GGA-PBEsol gives Zn₂CdS₃ (I-4m2) (+2.25% equibiaxial strain in (001)) a m_h* (harmonic average over directions) of 0.342 m₀, a strain energy per atom of 4.524 meV per atom and an average in-plane normal stress (+ tensile, − compressive) of 1.582 GPa. GGA-PBEsol predicts that SrB2C2 (I4/mcm) (remark: doubtful: the gap is so narrow that the bands may be inverted) has a m_h* (harmonic average over directions) of 0.513 m₀.